Calculated properties

Formula	Space group	System	experimental value	Functional	Remark	Result
TiZr2NbSi4 (titanium zirconium niobium silicide)	Pmmm, No. 47	-	-	GGA-PBEsol	-	electronic density of states near the Fermi level (within about 0.2 eV) 0.533 states/eV per atom
Cu3AuCl4 (copper gold chloride)	I4/mmm, No. 139	-	-	GFN1-xTB (tight binding)	-	electronic density of states near the Fermi level (within about 0.2 eV) 0.067 states/eV per atom; VRH shear modulus G 15.17 GPa; VRH-averaged elastic modulus E 42.79 GPa; single-crystal elastic constant C11 109.4 GPa; single-crystal elastic constant C12 73.67 GPa; single-crystal elastic constant C13 58.32 GPa
Co2NiSi6 (cobalt nickel silicide)	P-3m1, No. 164	under 4 GPa pressure	-	DFT-LDA	-	electronic density of states near the Fermi level (within about 0.2 eV) 0.217 states/eV per atom
LaAlGe (lanthanum aluminum germanide)	I4_1md, No. 109	-	-	AM05	-	electronic density of states near the Fermi level (within about 0.2 eV) 0.181 states/eV per atom
Pb2NbHfO6	P4/mmm	-	-	GGA-PBE	-	electronic density of states near the Fermi level (within about 0.2 eV) 0.390 states/eV per atom
ScVZn2 intermetallic	P4/mmm, No. 123	-	-	GGA-PBE	-	electronic density of states near the Fermi level (within about 0.2 eV) 0.809 states/eV per atom; mean carrier speed at the Fermi energy 2.083 10⁵ m/s; spin polarization around the Fermi energy -17.10 %; maximum atom-resolved spin moment 1.327 Bohr magnetons
B2 MnRh	-	-	MnRh (tetragonal CuAu (L1_0) type, P4/mmm): ordered moment = 2.3 μB (for Mn, 77 K, neutron diffraction)	GGA-PBE	-	electronic density of states near the Fermi level (within about 0.2 eV) 0.745 states/eV per atom; mean carrier speed at the Fermi energy 4.125 10⁵ m/s; spin polarization around the Fermi energy 79.83 %; maximum atom-resolved spin moment 3.427 Bohr magnetons
Fe2Co3Ni3	P-4m2	-	-	DFT-LDA	-	electronic density of states near the Fermi level (within about 0.2 eV) 0.845 states/eV per atom; spin polarization around the Fermi energy -52.14 %; maximum atom-resolved spin moment 2.668 Bohr magnetons
HfTaNbC3	P3m1	-	-	GGA-PBE	-	electronic density of states near the Fermi level (within about 0.2 eV) 0.269 states/eV per atom
ZrTiGe2 (zirconium titanium germanide)	Pmn2_1, No. 31	-	-	WC	-	electronic density of states near the Fermi level (within about 0.2 eV) 0.299 states/eV per atom
C15 ZrZn2	Fd-3m	-3% uniaxial strain along [001]	-	GGA-PBE	-	electronic density of states near the Fermi level (within about 0.2 eV) 1.200 states/eV per atom
TaGe2	P6222	+2.25% biaxial strain in the (0001) plane	-	PW91	-	electronic density of states near the Fermi level (within about 0.2 eV) 0.371 states/eV per atom; strain-induced change in total energy 15.70 meV atom⁻¹; mean in-plane normal stress in the tension-positive convention 6.335 GPa
GeSi2C2Sn	Imm2	+1.5% biaxial strain in the (010) plane, other dimensions held	-	PBE+SOC	-	electronic density of states near the Fermi level (within about 0.2 eV) 0.273 states/eV per atom
HfTiSi4 (hafnium titanium silicide)	F222, No. 22	-	-	r²SCAN	-	electronic density of states near the Fermi level (within about 0.2 eV) 0.315 states/eV per atom
BaCaPd4Sb4	I4/mmm	-	-	vdW-DF-C09	-	electronic density of states near the Fermi level (within about 0.2 eV) 0.365 states/eV per atom
SnBi intermetallic	Pm-3m, No. 221	-	-	GGA-PBE	doubtful	electronic density of states near the Fermi level (within about 0.2 eV) 0.609 states/eV per atom